AgIn$_3$SbAsSe$_2$ [Pm, #6], 2 + 2 superlattice
functional: SOGGA
V/N: 29.0 A^3/atom

MgTaAu2 [P4/mmm]
functional: r2SCAN
elastic constant C$_{33}$: 161.0 GPa
elastic constant C$_{44}$: 86.93 GPa
ν$_{VRH}$: 0.334
aggregate compressional wave velocity V$_P$: 3.784 km s⁻¹
shear sound speed (polycrystalline): 1.891 km s⁻¹
Debye temperature (elastic): 244.2 K